Calculated properties

compound & case & method & remark & result \\
\hline
shorted capacitor of monoclinic (P21/c) Hf0.5Zr0.5O2 (001) between N-ended TiN(111) electrodes & 8 cation planes thick, ordered alloy, clamped to the polar phase's lattice, twofold axis a along the polar phase's long axis, rock-salt TiN strained to fit the film, abrupt single-domain model & PBEsol with a finer k-mesh on r2SCAN+rVV10 geometries & the same calculation in HSE06 missed its lab check; an electrode reconstructed & electron barrier height averaged over both interfaces 1.66 eV; valence band offset to the electrode Fermi level, averaged over both interfaces 2.12 eV \\
a shorted capacitor of polar (Pca21) Hf0.5Zr0.5O2 (001) between RuAl(110) electrodes & 8 cation planes thick, ordered alloy, CsCl-type RuAl strained to fit the film, abrupt single-domain model, polarization counted from cubic fluorite, with 1/2 O added and 1/2 H added for each outermost cation at its top interface, polarized away from the top interface & LDA on r2SCAN+rVV10 geometries & the same calculation in HSE06 missed its lab check & n-type Schottky barrier with polarisation pointing away from the interface 1.33 eV; n-type SBH (polarization into the interface) 1.41 eV; Φ_p (P pointing away from the interface) 2.67 eV; φ_Bp at the interface where P points from the film into the electrode 2.58 eV \\
w-GaN(0001) capacitor with NiO2-terminated LaNiO3(001) electrodes under short-circuit boundary conditions & 8-cation-layer film, cubic perovskite LaNiO3 coherently strained to the film, monodomain & RPBE on r2SCAN+rVV10 geometries & the same calculation in HSE06 missed its lab check; an electrode reconstructed; an interface reacted; sensitive to spin; in GaN, electron barriers came out too high and hole barriers too low & n-type Schottky barrier with polarisation pointing away from the interface 0.96 eV; n-type SBH (polarization into the interface) 0.91 eV; Φ_p (P pointing away from the interface) 1.06 eV; φ_Bp at the interface where P points from the film into the electrode 1.11 eV \\
a shorted capacitor of wurtzite Al0.86Sc0.14N (0001) between WSi2(110) electrodes & 8 cation planes thick, ordered alloy with zigzag chains of the rarer cation, tetragonal WSi2 strained to fit the film, abrupt single-domain model & LDA on r2SCAN+rVV10 geometries & the same calculation in HSE06 missed its lab check; the electrode is strained by up to 7.7%; an electrode reconstructed & n-type Schottky barrier with polarisation pointing away from the interface 1.33 eV; n-type SBH (polarization into the interface) 1.70 eV; Φ_p (P pointing away from the interface) 2.13 eV; φ_Bp at the interface where P points from the film into the electrode 1.75 eV \\
a shorted capacitor of tetragonal (P4mm) PbZr0.5Ti0.5O3 (001) between O-ended IrO2(101) electrodes & 11 cation planes thick, ending in PbO, ordered alloy, rutile IrO2 strained to fit the film, single domain & PBEsol with a finer k-mesh on r2SCAN+rVV10 geometries & the same calculation in HSE06 missed its lab check; the electrode is strained by up to 5.9%; an interface reacted & n-type Schottky barrier with polarisation pointing away from the interface 1.44 eV; n-type SBH (polarization into the interface) 1.02 eV; Φ_p (P pointing away from the interface) 0.96 eV; φ_Bp at the interface where P points from the film into the electrode 1.38 eV \\
a shorted capacitor of polar (Pca21) Hf0.5Zr0.5O2 (001) between O-ended IrO2(100) electrodes & 8 cation planes thick, ordered alloy, rutile IrO2 strained to fit the film, abrupt single-domain model, polarization counted from cubic fluorite, with 1/2 N added for each outermost cation at its top interface, polarized away from the top interface & TASK on r2SCAN+rVV10 geometries & the same calculation in HSE06 missed its lab check; an electrode reconstructed & n-type Schottky barrier with polarisation pointing away from the interface 3.51 eV; n-type SBH (polarization into the interface) 2.05 eV; Φ_p (P pointing away from the interface) 1.79 eV; φ_Bp at the interface where P points from the film into the electrode 3.25 eV \\
short-circuited Rh(111)/Hf0.5Zr0.5O2(111)/Rh(111) capacitor with the film in the ferroelectric Pca2_1 phase & 6 cation planes thick, ordered alloy, fcc Rh strained to fit the film, abrupt single-domain model, polarization counted from cubic fluorite, with 1/2 F added for each outermost cation at its top interface, polarized away from the top interface & HSE06 band edges on the r2SCAN+rVV10 line-up & this method missed its lab check & n-type Schottky barrier with polarisation pointing away from the interface 2.53 eV; n-type SBH (polarization into the interface) 2.62 eV; Φ_p (P pointing away from the interface) 3.25 eV; φ_Bp at the interface where P points from the film into the electrode 3.16 eV \\
a shorted capacitor of wurtzite Zn0.67Mg0.33O (0001) between Si-ended CoSi2(111) electrodes & 8 cation planes thick, ordered alloy with zigzag chains of the rarer cation, fluorite-type CoSi2 strained to fit the film, single domain & PBEsol on r2SCAN+rVV10 geometries & the same calculation in HSE06 missed its lab check; an electrode reconstructed; an interface reacted; a band edge is near the Fermi level in r2SCAN+rVV10, so carriers may spill into the film & n-type Schottky barrier with polarisation pointing away from the interface -0.50 eV; n-type SBH (polarization into the interface) -0.18 eV; Φ_p (P pointing away from the interface) 2.11 eV; φ_Bp at the interface where P points from the film into the electrode 1.79 eV \\
wurtzite Al0.67Sc0.33N(0001) capacitor with short-circuited Mo(110) electrodes & 8 cation planes thick, ordered alloy with zigzag chains of the rarer cation, bcc Mo strained to fit the film, abrupt single-domain model, with 1/3 N removed for each outermost cation at its top interface, polarized toward the top interface & TASK on r2SCAN+rVV10 geometries & the same calculation in HSE06 missed its lab check & n-type Schottky barrier with polarisation pointing away from the interface 1.41 eV; n-type SBH (polarization into the interface) 1.33 eV; Φ_p (P pointing away from the interface) 2.54 eV; φ_Bp at the interface where P points from the film into the electrode 2.62 eV \\